DFT results

tetragonal LiYO2 | HSE06 | calculated direct gap E_g^dir: 5.95 eV
Mn4SnTe2 (I4/mmm), (103) surface | r2SCAN+rVV10 | surface energy: 0.84 J/m2
thiospinel CoRh2S4 (Fd-3m) | HSE06 | calculated direct gap E_g^dir: 1.56 eV
Ca3Cr2O7 (Cmc21), u: 3.2, j: 0.47, bands: r2scan, kelvin: 600 | r2SCAN+DMFT on the frontier bands at 600 K with U = 3.2 eV and J = 0.47 eV | z component of the instantaneous local moment in frontier-band DMFT: 1.98 Bohr magnetons
NaAlO2 (Pna21) | r2SCAN+rVV10 | magnetic moment: 0.00 μB per atom
LuIrBe4 (F-43m) | r2SCAN | ΔH_f: -0.52 eV atom⁻¹
Y2S3 (R-3c), (0001) surface | r2SCAN | surface energy: 0.45 J/m2
(211)-oriented MoSi surface (P213) | r2SCAN | surface energy: 2.47 J/m2